First-principles data

formula  space group  case  method  remark  calculated band-gap energy [eV]
SrLa4Pt4  -  (100) film, about 10 Å thick (on the ordered crystal's own axes), with Y for the outermost La  HISS  -  0.00
wolframite-type MoFeO₄  -  -  HSE  doubtful  0.24
Ge₃Sn₅  No. 42  -  HSE  -  0.00
BaCu2GaS4  I-42m  -  HSE  -  0.00
Hf2TiOs  P4/mmm  -  WC  -  0.00
Sr₄SbBr₅  No. 12  -  r²SCAN  -  1.82
Zr₃C  No. 166  (11-20)-oriented surface, 8.1 Å film  DFT-LDA  -  0.00
CuAgLa₂  No. 31  (100)-oriented surface, 4.7 Å film  HSE  -  0.00
KCaSbI6  P312  (11-20) surface, 3.9 Å film  GGA-PBEsol  -  1.87
Mo₃GeSi₅  No. 44  (010)-oriented surface, 14.4 Å film  r²SCAN  -  0.00
Zn₅Pd₆Hf  No. 65  (010)-oriented surface, 6.0 Å film  GGA-PBEsol  -  0.00
Sn₂Cu₂P₃Sb  No. 5  -  r²SCAN  -  0.00
MoTaN  No. 8  -  MVS  -  0.00
BiIr₄As₃S₄  No. 146  -  mBJ  -  1.69
Al₅P₄Sb  No. 82  -  r²SCAN+rVV10  -  1.67
V₅Se₄  No. 87  (101)-oriented surface, 12.3 Å film  r²SCAN  -  0.00
Ga3Al2P3Sb2  R3m  (11-20) surface, 6.1 Å film  HISS+SOC  -  0.97
NbAlCN  No. 156  (11-20)-oriented surface, 9.7 Å film  HSE  -  0.00
CuY₂Se  No. 63  (100)-oriented surface, 3.9 Å film  HSE  -  0.00
Cu₄Zr₃Sc  No. 123  -  r²SCAN  -  0.00
RhCo2Pt  -  (100) film, about 7 Å thick  GGA-PBEsol  -  0.00
Pd₄SrSi₄  -  (100) slab, about 8 Å thick (on the ordered crystal's own axes), with Ni for the outermost Pd  HSE  -  0.00
CuPt₂  No. 62  (100)-oriented surface, 7.6 Å film  HISS+SOC  -  0.00
In₄AuRh  -  (101) slab, about 7 Å thick ({111} on the underlying cubic axes)  HSE  -  0.00